Computed values

According to HSE06, a (11-20) slab of Ni-Cu compound Ni3Cu (space group R-3m, rhombohedral) (t_film = 6.2 Å) has a D(E) averaged from about 0.2 eV below to about 0.2 eV above EF of 0.246 states/eV per atom, an electron spin polarization in an energy window around EF of -0.32 % and a largest atomic spin magnetic moment of 1.174 μ_B.

At the r2SCAN level, TiNb3C2P2 (space group P3m1, trigonal) shows a D(E) averaged from about 0.2 eV below to about 0.2 eV above EF of 0.269 states/eV per atom.